RPA@r2SCAN predicts that Na2BrF (space group P4/mmm) (remark: doubtful: the cell and its end members may not have kept one structure) has a ΔH<sub>mix</sub> relative to NaF (Fm-3m) and NaBr (Fm-3m) of 219.6 meV/atom.